MgPbSSe (R3m, no. 160), P = 6 GPa
functional: GGA-PBE
volume: 25.0 Å^3/atom

Ga5PSb4 (P4/mmm, no. 123), P = 1.5 GPa
functional: r2SCAN meta-GGA
volume: 21.2 Å^3/atom

BiLi2NbSe6 (R-3, no. 148)
functional: GGA-PBEsol
volume: 22.2 Å^3/atom

AuSSbSe (Amm2, no. 38), P = 1 GPa
functional: DFT-LDA
volume: 20.6 Å^3/atom

C2Ge2Si3Sn (Pmm2, no. 25), +1.2% (100) biaxial strain
functional: GGA-PBEsol
volume: 16.6 Å^3/atom

TiRu3Al6 (Amm2), +1% biaxial strain in the (010) plane
functional: r2SCAN+rVV10
calculated band gap Eg: 0.00 eV

Co2IrNi (P4/mmm, no. 123)
functional: GGA-PBEsol
remark: doubtful: it includes the strain energy of another functional's geometry
E_form: 0.09 eV/atom

CdCuO2 (R3m, no. 160), -0.5% uniaxial deformation along [0001]
functional: MACE-MPA-0 (machine-learned potential)
volume: 14.2 Å^3/atom

Pt4AgLiIn2 (P4/mmm)
functional: PW91
N(E) within ~0.2 eV of EF: 0.266 states/eV per atom

GeSi (Pmma, no. 51)
functional: Tersoff (force field)
bulk modulus: 86 GPa

Ge3Si5V2W2 (Pm, no. 6)
functional: SCAN
E_form: -0.22 eV/atom

Ag4P10Pb (R3m, no. 160)
functional: PET-MAD-S 1.6 (machine-learned potential)
C44: 22.34 GPa
νH: 0.314
longitudinal sound velocity vl (polycrystalline): 4.330 km s⁻¹
speed of sound (shear waves, polycrystal): 2.257 km s⁻¹
Debye temperature (elastic): 270.8 K